{"formula": "m-HfO2(-111) carrying 2.3 terminal OH/nm², 2.3 bridging OH/nm² and 2.3 H2O/nm²", "case": "reaction O-H* + ZrCp(NMe2)3 → O-Zr(C5H5)(NMe2)2* + HNMe2 (first ligand exchange), surface cell area 1.31 nm²", "xc": "ωB97M-V//r2SCAN+rVV10", "remark": "r2SCAN+rVV10 missed its lab check on barriers; includes a rearrangement after desorption", "energetic span of the reaction path, desorption included (largest rise from any state to a later one) [eV]": 0.17}